Computed values

amorphous-phase InGaZnO4, O atom (bonded to 1 Ga and 3 Zn; 3.87 Å from the defect) at interstitial H (charge -1; as a hydroxyl; nearest metals In at 2.6 Å, Zn at 2.6 Å, Ga at 2.7 Å, In at 2.7 Å and In at 2.7 Å) | LAK on r2SCAN geometries (remark: such values missed their lab check; a learned potential made the glass; metals trap two of the electrons, and in HSE06 such forms are almost never as stable as charge +1) | ¹⁷O quadrupolar coupling constant C_Q -2.18 MHz
non-crystalline In–Ga–Zn oxide with [In]:[Ga]:[Zn] = 2:1:3, O atom (bonded to 1 In and 3 Zn at 1.90 to 2.16 Å), quenched structure 2, no defects | r²SCAN (remark: such values missed their lab check; a learned potential made the glass) | ¹⁷O quadrupolar coupling constant C_Q 3.35 MHz | asymmetry parameter η of the electric field gradient tensor 0.75
amorphous In-Ga oxide (In:Ga = 1:1), O atom (bonded to 1 In and 2 Ga; 3.06 Å from the defect) at interstitial H (charge -1; as H on metal; nearest metals In at 1.8 Å, Ga at 2.7 Å, In at 2.8 Å, Ga at 2.9 Å and Ga at 3.1 Å) | HSE06 on r2SCAN geometries (remark: such values missed their lab check; a learned potential made the glass; usually not the lowest form at this charge) | ¹⁷O quadrupolar coupling constant C_Q 5.39 MHz
a-Ga-Zn-O (cation ratio Ga:Zn = 1:5), O atom (bonded to 1 Ga and 3 Zn at 1.93 to 2.13 Å), quenched structure 2, no defects | LAK on r2SCAN geometries (remark: such values missed their lab check; a learned potential made the glass) | ¹⁷O quadrupolar coupling constant C_Q -3.02 MHz